DFT results

* isolated TiO₂(110) slab of 4 cation planes built from the α-PbO₂-like Pbcn phase, reference cell for hkl: 4.5 × 5.5 × 4.9 Å, adsorbate loading per face: 2 H₂O per 35 Å²: r2SCAN+rVV10 (remark: this method missed its lab check) E_surf (mean of both faces, relative to the crystal and free H2O at 0 K) -0.06 J/m2, total-energy change on adsorption per H₂O added to the pristine slab (negative if stabilizing) -1.582 eV
* a free-standing (011) film of 8 cation layers cut from monoclinic (P21/c) Hf0.5Zr0.5O2, Hf and Zr in alternate planes, with 1 × (3 O replaced by 2 N) on each face per 38 Å² cell: r2SCAN+rVV10 (remark: not checked against measurements) E_surf (mean of both faces, relative to the crystal and free NH3 and H2O at 0 K) 3.99 J/m2, ΔE vs. bulk m-phase (P21/c) and free NH₃ and H₂O at 0 K 1171.3 meV per cation, energy of the substituted film plus released H₂O minus that of the bare film plus consumed NH₃, per 3 O replaced by 2 N 4.940 eV, size of the vacuum-level shift from one face to the other 0.04 eV, IE shift vs. bare film (from bulk Ev, avg. of both faces) -0.98 eV